compound, system, method, remark, "permeation activation energy EP (maximum along the most favorable pathway through the glass, measured from the free gas) [eV]", "activation energy for diffusion, from the most stable site to the top of the easiest path through the glass [eV]"
vitreous La₂Si₂O₇, "one Ar atom, at one cell's bottleneck, in a ring of 2 La, 4 Si and 6 O atoms, centred 1.58 Å from the nearest atom of the undisturbed glass, closest contact Ar to Si 2.64 Å", rev-vdW-DF2 on r2SCAN+rVV10 geometries, "not checked against measurements; a learned potential made the glass; bonds of the glass change; one of the path's saddles is unconfirmed, so the barrier may be too low", 3.26, 3.01
vitreous GeSe₂, "one CO2 molecule, at the limiting aperture of a single model cell, centered 1.75 Å from the closest atom of the undeformed glass, with a nearest contact of 2.99 Å from diffusant C to network Se", r2SCAN on r2SCAN+rVV10 geometries, not checked against measurements; a learned potential made the glass; counted from a lower form of the glass, 1.18, 1.33